Calculated properties

## Ti₂ZnGa intermetallic [P4/mmm]
LDA results
formation energy: -0.40 eV per atom

## MgPdCuGe (magnesium palladium copper germanide) [F-43m]
MACE-MPA-0 (machine-learned potential) results
formation energy: -0.33 eV per atom

## CrN2 [P-6m2]
r²SCAN results
formation energy: -0.33 eV per atom

## Pb₂CaSbBr₂Cl [P4/mmm]
r2SCAN+SOC results
formation energy: -1.13 eV per atom

## Ti₄V intermetallic [I4/m]
HSE06 results
formation energy: 0.13 eV per atom

## Cd2Cu5O7 [R3m]
MACE-MPA-0 (machine-learned potential) results
formation energy: -0.68 eV per atom

## Cs₃AuC₄N₄ [R3c]
PET-OMat-S (machine-learned potential) results
formation energy: -0.24 eV per atom

## Ca₂P₂O₇ [C2/m]
optB88-vdW results
formation energy: -2.90 eV per atom
measured: Ca2P2O7 (beta, P41): formation enthalpy = -3338.8 kJ/mol (298 K)